First-principles data

Compound	Space group	Method	Result	experiment
SrO2	I4/mmm	PBE	E_f -1.88 eV per atom	formation enthalpy = -641.42 kJ/mol (298 K)
NiAs-type CrTe	-	PBEsol	density of states N(E) averaged over approximately EF ± 0.4 eV 0.683 states/eV per atom; spin polarisation of the electronic states near the Fermi level 32.44 %; maximum local spin moment 3.225 μ_B	ordered moment = 2.45 μB (NiAs type, for Cr)